DFT results

Formula  Space group  System  Functional  Remark  Result  measured
monoclinic HfZrO₄ (hafnium zirconate)  Pc, monoclinic  La on the Hf site (LaHf), ordered alloy  hybrid DFT (HSE06)  the host may rearrange around La_Hf(+1)  charge-state transition level (+/0) referenced to the VBM 0.60 eV; charge-state transition level (+/0) under the CBM 4.99 eV  -
monoclinic B₃HoLi₆O₉  P2₁/c, monoclinic  Mg on the Li site (MgLi), 4e (0.22, 0.21, 0.87), under optimal growth conditions for forming this defect  r2SCAN with HSE06 band edges  -  formation energy for EF in the middle of the band gap -0.14 eV  -
chalcopyrite AGS  I4̄2d, tetragonal  Ga-on-Ag antisite defect (GaAg)  hybrid DFT (HSE06)  further charges may be stable  charge-state transition level (2+/0) referenced to the VBM 1.44 eV; charge-state transition level (2+/0) under the CBM 0.81 eV  -
InP (indium(III) phosphide)  -  interstitial Ti diffusion, q = +2, unpaired electrons: 2  hybrid DFT (HSE06)  -  three-dimensional migration energy 1.11 eV  -
6H-ZnS  P63mc  (21-30) surface, ending in ZnS over ZnS, from the bulk band edges  DFT (r2SCAN)  -  electron affinity (EA) 3.73 eV  ZnS (phase not stated): electron affinity = 3.9 eV (300 K)
orthorhombic N₄SiSnZn₂  Pmn2₁, orthorhombic  missing N atom (VN), Wyckoff position 2a (0, 0.68, 0.33)  r2SCAN with HSE06 band edges  -  zero-phonon line for electron capture in charge state +2 2.35 eV; relaxation energy E_rel (electron capture, initial charge +2) 0.64 eV; mean phonon energy ħω for electron capture at q = +2 44 meV; Huang–Rhys factor (lower bound) for electron capture in the +2 charge state 14.5; classical electron capture barrier ΔEb (initial charge +2) 1.15 eV; vertical emission energy for radiative electron capture by the +2 state 1.72 eV  -
hexagonal ErMn₂(0001)  P6₃/mmc, hexagonal  terminated by half a layer of Mn, with Er beneath  DFT (r2SCAN)  -  vacuum work function 2.94 eV  -
tetragonal B₂C₂Ca  I4/mcm, tetragonal  Ca self-interstitial (Caᵢ), in the growth limit that most favours this defect  r2SCAN with HSE06 band edges  further charges may be stable  formation energy for EF in the middle of the band gap 2.51 eV  -
rhombohedral Al₄CuPd₃(112̄0)  R3, rhombohedral  Al-terminated, with Al and PdAl beneath and, on the other side, CuAl-terminated, with Pd beneath  DFT (r2SCAN)  -  mean specific surface energy 1.76 J/m^2; directionally averaged mean tensile surface stress f 1.4 N/m  -
orthorhombic BCa₂FN₂(001)  Pnma, orthorhombic  Ca-terminated, with N beneath  DFT (r2SCAN)  -  energy of filled surface states above the top of the valence band 0.42 eV; mean in-plane tensile surface stress -0.8 N/m  -
Cs2PdI2Br4  I4/mmm  (101) surface, ending in I over I, from the bulk band edges  r2SCAN+rVV10  -  electron affinity (EA) 5.45 eV  -
monoclinic GePdS₃  C2/m, monoclinic  Cr on the Pd site (CrPd)  r2SCAN+rVV10 with HSE06 band edges  further charges may be stable  charge-state transition level (+/0) referenced to the VBM 0.24 eV; charge-state transition level (+/0) under the CBM 1.99 eV  -